According to PBEsol, BaAlSiH (space group P3m1, no. 156) (-2.4% biaxial (0001) strain at constant perpendicular cell length) has an average distance from each atom to its closest neighbor of 2.108 Å, a smallest first-neighbour distance of hydrogen of 1.741 Å and a largest H–ligand distance in the first coordination shell of 1.741 Å.
At the LDA level, a sheet of YCI (+4.5% uniaxial strain in its plane, at right angles to a shortest lattice vector, other dimensions held) shows an average distance from each atom to its closest neighbor of 2.237 Å, a thickness between the outermost atoms of 6.707 Å, a smallest first-neighbour distance of carbon of 1.320 Å and a largest C–ligand distance in the first coordination shell of 1.320 Å.
According to PBEsol, a 2D sheet of tin monoselenide (with the lattice vectors of GeSe) has an average distance from each atom to its closest neighbor of 2.723 Å, a thickness between the outermost atoms of 3.399 Å and an average distance from the Sn site to its 3 nearest neighbors of 2.847 Å.
At the PBEsol level, Ga₃AlN₄ (space group P3m1, no. 156) (+2.4% shear, axes [0001] and [11̄00]) shows an average distance from each atom to its closest neighbor of 1.924 Å, a smallest first-neighbour distance of aluminum of 1.895 Å and a largest Al–ligand distance in the first coordination shell of 1.924 Å.
At the PBEsol level, ScInN₂ (space group P3m1, no. 156) (-3% biaxial (0001) strain at constant perpendicular cell length) shows an average distance from each atom to its closest neighbor of 2.069 Å, a smallest first-neighbour distance of nitrogen of 2.056 Å and a largest N–ligand distance in the first coordination shell of 2.136 Å.
At the PBEsol level, PtPd₄CoSi₃ (space group Pm, no. 6) (+2.25% shear, axes [001] and [010]) shows an average distance from each atom to its closest neighbor of 2.411 Å, a smallest first-neighbour distance of platinum of 2.537 Å and a largest Pt–ligand distance in the first coordination shell of 2.858 Å.
According to PBEsol, ferroelectric orthorhombic hafnia (+4.5% shear, axes [100] and [010]) has an average distance from each atom to its closest neighbor of 2.055 Å, a smallest first-neighbour distance of oxygen of 2.017 Å and a largest O–ligand distance in the first coordination shell of 2.262 Å.
According to PBEsol, TaWC2 (space group P4/mmm) (+1.5% biaxial strain in the (001) plane, other dimensions held) has an average distance from each atom to its closest neighbor of 2.204 Å, a smallest first-neighbour distance of tantalum of 2.204 Å and a largest Ta–ligand distance in the first coordination shell of 2.227 Å.
According to PBEsol, NiCoSi₂ (space group P4/mmm, no. 123) (with the lattice vectors of RuCoSi₂) has an average distance from each atom to its closest neighbor of 2.450 Å and an average distance from the Ni site to its 14 nearest neighbors of 2.630 Å.
According to PBEsol, HfTa2NbC4 (space group I4/mmm) (+2.25% biaxial strain in the (110) plane, other dimensions held) has an average distance from each atom to its closest neighbor of 2.265 Å, a smallest first-neighbour distance of carbon of 2.265 Å and a largest C–ligand distance in the first coordination shell of 2.293 Å.
According to r²SCAN, zirconium germanate (space group R3̄m, no. 166) (+3.6% shear, axes [11̄00] and [0001]) has an average distance from each atom to its closest neighbor of 1.786 Å, a smallest first-neighbour distance of oxygen of 1.726 Å and a largest O–ligand distance in the first coordination shell of 1.957 Å.
According to r²SCAN, ZrRuSi (space group P6̄2m, no. 189) (+3% biaxial (112̄0) strain at constant perpendicular cell length) has an average distance from each atom to its closest neighbor of 2.622 Å, a smallest first-neighbour distance of zirconium of 2.784 Å and a largest Zr–ligand distance in the first coordination shell of 3.138 Å.
At the PBEsol level, SnCO₄ (space group Cc, no. 9) (+2% biaxial (001) strain at constant perpendicular cell length) shows an average distance from each atom to its closest neighbor of 1.488 Å, a smallest first-neighbour distance of carbon of 1.368 Å and a largest C–ligand distance in the first coordination shell of 1.441 Å.
According to LDA, Sn₄S₅Se₃ (space group R3m, no. 160) (+1.6% biaxial (0001) strain at constant perpendicular cell length) has an average distance from each atom to its closest neighbor of 2.604 Å, a smallest first-neighbour distance of sulfur of 2.564 Å and a largest S–ligand distance in the first coordination shell of 2.599 Å.
At the PBE level, Si3C (space group R3m) (on the lattice of Ge3C) shows an average distance from each atom to its closest neighbor of 2.135 Å and a mean distance between the Si site and its first-shell neighbors of 2.271 Å.
At the PBE level, Zn₂SSe (space group R3m, no. 160) (+2.25% strain along [11̄00], no Poisson relaxation) shows an average distance from each atom to its closest neighbor of 2.400 Å, a smallest first-neighbour distance of zinc of 2.364 Å and a largest Zn–ligand distance in the first coordination shell of 2.490 Å.